Hf4CuZn (space group P4/mmm) | HSE (remark: without LO-TO splitting) | top zone-centre optical mode 173 1/cm